{"formula": "Cl on O's site in amorphous In-Ga-Zn oxide (In:Ga:Zn = 4:2:3)", "case": "at an O site originally bonded to In at 2.07 Å, In at 2.10 Å, In at 2.17 Å", "xc": "HSE06", "remark": "a learned potential made the glass; not checked against measurements; one site in one model", "incorporation energy of ½Cl₂ into the O vacancy (initial charge 0, final charge +1, Fermi energy at the CBM, negative if exothermic) [eV]": -1.67, "incorporation energy of ½Cl₂ into the O vacancy (initial charge +2, final charge +1, Fermi energy at the CBM, negative if exothermic) [eV]": -1.50}
{"formula": "a 3-layer stack of GaSe in AbbA BccB AbbA stacking", "case": "sites lettered from the bottom, anions in capitals", "xc": "r2SCAN+rVV10", "remark": "not checked against measurements", "interlayer binding energy per unit area per interface [meV/Å²]": 14.96, "ΔV (top vacuum − bottom vacuum) [mV]": 0.0, "2D sheet polarization normal to the plane (positive toward the top) [pC/m]": 0.000}
{"formula": "Co(PF₃)₂* → Co(PF₃)* + PF₃* on Al/Co-terminated CoAl(110)", "xc": "optB88-vdW//rev-vdW-DF2", "remark": "this method puts whole depositions too far uphill", "reaction energy for separately adsorbed reactants and products [eV]": -0.30}
{"formula": "wurtzite GaN", "case": "nitrogen-germanium pair (Nᵢ–Ge_{Ga}), charge 0, atom: Ge with 4 N at 1.76 to 1.90 Å, part of the defect", "xc": "PBEsol ΔSCF on r2SCAN geometries", "remark": "such values missed their lab check", "Ge 2p core-level binding energy shift relative to substitutional Ge on the Ga site in charge state +1 [eV]": -0.99}
{"formula": "boundary in a bicrystal of MnP-type NiSi twinned on (101)", "xc": "r²SCAN", "remark": "not checked against measurements; a lower structure may exist", "grain boundary energy [J m⁻²]": 0.573, "areal excess volume [angstrom]": 0.15}
{"formula": "one indium atom on an unsupported 1H-phase WSe₂ monolayer with one selenium vacancy on the upper side", "xc": "RPBE on r2SCAN+rVV10 geometries", "remark": "the same calculation in r2SCAN+rVV10 missed its lab check", "E_b at the lowest-energy site, relative to the free atom (positive = bound) [eV]": 1.44, "transition-state energy relative to the isolated atom, for passage through the sheet [eV]": 4.72, "energy change from an adatom on the pristine sheet to the most stable site [eV]": -1.34, "saddle-point energy for permeation through the sheet, relative to an adatom on the pristine sheet [eV]": 4.82}
{"formula": "two-atom system of uncharged Li and Nb in free space", "case": "lowest electronic state found, relative to the separated-atom limit", "xc": "scalar-relativistic r2SCAN", "remark": "not checked against measurements", "interatomic potential at 0.35 Å [eV]": 780.8, "interatomic potential at 0.4 Å [eV]": 559.8, "interatomic potential at 0.45 Å [eV]": 407.3, "interatomic potential at 0.5 Å [eV]": 301.5, "interatomic potential at 0.6 Å [eV]": 174.1, "interatomic potential at 0.7 Å [eV]": 106.8}
{"formula": "CoSi₂(111) (bare, Si-Co-Si termination)", "case": "S atom (in SH; bonded to H, and to Si and Co of the surface) of reacted H2S (split into SH (on Co and Si) and H (on Co)), surface coverage 0.91 nm⁻²", "xc": "RPBE ΔSCF on r2SCAN+rVV10 geometries", "remark": "its lab check passed, but had no case like this; other products may be lower", "S 2p3/2 binding energy (referenced to the Fermi level, calibrated to one measured line) [eV]": 162.60}
{"formula": "zinc-blende Ge₀.₅Si₀.₅", "case": "antimony incorporated on the silicon sublattice (SbSi), ordered structure, +1 charge state, defect concentration 1×10²⁰ cm⁻³, electron-phonon scattering neglected", "xc": "PBEsol (partly with r2SCAN force constants) + T-matrix and Boltzmann transport", "remark": "the same calculation in r2SCAN missed its lab check on dopants that give free carriers; the real, disordered material conducts heat much less well", "κ_L reduction at 300 K [%]": 55, "extra thermal resistivity at T = 300 K [m K/kW]": 11}
{"formula": "Si substituting for Al at the coincidence interface of NiAl(110) with two sheets of graphene", "case": "substituting on the most compressed Al site, one solute atom per 1.04 nm², matched at 9:20 surface cells, rotated by 30°, graphene strained by 0.8% and -1.2%", "xc": "r2SCAN+rVV10", "remark": "not checked against measurements; an idealized interface, with no sites tried inside the graphene", "E_seg vs. substitutional solute in bulk NiAl (E_seg < 0: segregation favored) [eV]": -0.21}
{"formula": "H-covered Si(001)-2×1 doped with a single C atom at the first atom's dimer-partner site", "case": "reaction H* + H* → H2(g) (recombinative desorption) at neighbouring atoms of two dimers in one row (Si-H and Si-H), 2.36 nm² simulation cell", "xc": "r2SCAN+rVV10", "ZPE contribution to the activation energy [eV]": -0.11, "ZPE(separated products) − ZPE(initial state) [eV]": -0.17}
{"formula": "3-layer stack of BN in Ab Ca Ab stacking", "case": "stacking listed bottom to top, anions in uppercase", "xc": "HSE06 on r2SCAN+rVV10 geometries", "remark": "not checked against measurements", "mean on-site electrostatic potential of layer 2 with respect to that of layer 1 (layers labeled from the bottom) [mV]": -88.2, "mean on-site electrostatic potential of layer 3 with respect to that of layer 2 (layers labeled from the bottom) [mV]": 88.2}
{"formula": "the gas-phase dissociative ionization e⁻ + BMe2(O2CH) → BMe(O2CH)⁺ + CH3 + 2 e⁻", "xc": "CCSD(T)//ωB97X-D3(BJ)", "remark": "not checked against measurements", "thermochemical threshold at 0 K [eV]": 10.60}
{"formula": "Si(100)-(2×1):H with one H per dimer atom", "case": "reaction [C4H9O3P]H* + MoCl5 → [C4H9O3P]MoCl4* + HCl at a full inhibitor layer of butylphosphonic acid (bound by BuPO3H2 + H* → PC4H10O3* + H2; 5.1 per nm²), less one molecule per cell,, 1.18 nm² periodic slab model", "xc": "r2SCAN+rVV10", "remark": "not checked against measurements; from a constrained structure, not a true saddle; the true top may be higher", "ΔE_TS (vs. separated reactants) [eV]": 0.05, "transition-state energy relative to the adsorbed state [eV]": 0.73}
{"formula": "a-In-Zn-O (cation ratio In:Zn = 1:3)", "case": "O atom (bonded to 1 In and 3 Zn; 1.85 Å from the defect) at interstitial H (charge -1; as a hydroxyl; nearest metals Zn at 2.2 Å, Zn at 2.4 Å, Zn at 2.4 Å, In at 2.6 Å and Zn at 2.7 Å)", "xc": "HSE06 on r2SCAN geometries", "remark": "such values missed their lab check; a learned potential made the glass; it may ionize in a larger cell; metals trap two of the electrons, and in HSE06 such forms are almost never as stable as charge +1; includes a lasting rearrangement of the glass", "¹⁷O quadrupolar coupling constant C_Q [MHz]": 3.33}
{"formula": "bare W(110) versus amorphous Si3N4 with 4.3 NH2 and 4.3 NH per nm²", "case": "initial uptake of MoCl5 after the inhibitor isopropanol (100 Pa; a layer with a one-molecule gap in each cell wherever it stays), precursor at 10 Pa", "xc": "transition-state theory on r2SCAN+rVV10 (no better than guessing on published processes)", "remark": "this method missed its lab check on sticking probabilities; first steps on ideal surfaces, not a film's selectivity; one patch of a glass that a learned potential made; the slab has a lower form; this approach missed its lab check on selectivity; uptake on Si3N4 is rough; uptake on W(110) is rough", "base-10 logarithm of the uptake rate on W(110) relative to Si₃N₄ at 250 °C": 0.0, "base-10 logarithm of the uptake rate on W(110) relative to Si₃N₄ at 400 °C": 0.1, "base-10 logarithm of the uptake rate on W(110) relative to Si₃N₄ at 550 °C": 0.5}
{"formula": "amorphous InGaZnO₄ (a-InGaZnO₄)", "case": "O atom (bonded to 2 Ga and 1 Zn at 1.84 to 1.93 Å), quenched structure 4, no defects", "xc": "LAK on r2SCAN geometries", "remark": "such values missed their lab check; a learned potential made the glass", "¹⁷O quadrupolar coupling constant C_Q [MHz]": 3.37}
{"formula": "hydroxyl-covered monoclinic HfO₂(1̄11) with OH densities of 2.3 nm⁻² (terminal) and 2.3 nm⁻² (bridging)", "case": "O atom (bonded to C) of intact adsorbed tricarbonyl(2,3-dimethylbutadiene)ruthenium, surface coverage 0.76 nm⁻²", "xc": "PBEsol ΔSCF on r2SCAN+rVV10 geometries", "remark": "not checked against measurements", "core-level O 1s binding-energy shift (relative to O bonded to C in gaseous Ru(dmbd)(CO)3) [eV]": 0.08}
{"formula": "CeO₂", "sg": "Fm3̄m, no. 225", "case": "CaF2-type, under uniaxial tensile stress along [110]", "xc": "r²SCAN", "remark": "past the first instability in r2SCAN", "lateral strain normal to both the tensile axis and [001] at 15% elongation [%]": -6.0, "lateral strain normal to both the tensile axis and [001] at 17.5% elongation [%]": -6.6, "lateral strain normal to both the tensile axis and [001] at 20% elongation [%]": -7.1, "lateral strain normal to both the tensile axis and [001] at 22.5% elongation [%]": -7.5, "lateral strain normal to both the tensile axis and [001] at 25% elongation [%]": -7.9, "lateral strain normal to both the tensile axis and [001] at 27.5% elongation [%]": -8.3}
{"formula": "Ni₆Mo₂P₃", "sg": "Pmmn, no. 59", "case": "r2SCAN-optimized geometry with lattice parameters a < c < b", "xc": "LAK + Boltzmann transport with a constant mean free path", "remark": "not checked against measurements", "orbital MR (B ⊥ I, Bλ = 100 T nm, three-axis average) [%]": 2.7, "orbital MR (B ⊥ I, Bλ = 1000 T nm, three-axis average) [%]": 59, "longitudinal orbital MR (three-axis average, field × mean free path = 100 T nm) [%]": 1.2, "longitudinal orbital MR (three-axis average, field × mean free path = 1000 T nm) [%]": 21}
{"formula": "O-vacancy defect near the SiO₂–4H-SiC(11̄00) interface", "case": "interface 2, depth 2.6 Å into a-SiO₂, 2 silicon neighbors", "xc": "HSE06", "remark": "one site in one model; this method missed its lab check", "+2/0 trap level above the valence band edge of 4H-SiC [eV]": 0.15, "E_C − E(+2/0) for 4H-SiC [eV]": 2.98, "thermodynamic charge-state transition energy (+2/0) measured from the valence band top of amorphous SiO₂ [eV]": 2.58, "E_C − E_t (+2/0, a-SiO₂) [eV]": 4.89}
{"formula": "gaseous B(OEt)2⁻", "case": "singlet, anion of: diethoxoboron", "xc": "ωB97X-D3(BJ)", "E_ZPE [eV]": 3.908}
{"formula": "the reaction AlH(acac)* → Al(acac)* + H* on Rh(111)", "case": "acac: acetylacetonate", "xc": "optB88-vdW//rev-vdW-DF2", "remark": "the same calculation in rev-vdW-DF2 missed its lab check", "E_TS − E_IS, with the adsorbed reactant as initial state [eV]": 0.10}
{"formula": "the reaction PH* → H* + P* on Mo(110)", "xc": "r2SCAN+rVV10//rev-vdW-DF2", "remark": "the same calculation in rev-vdW-DF2 missed its lab check", "E_TS − E_IS, with the adsorbed reactant as initial state [eV]": 0.22}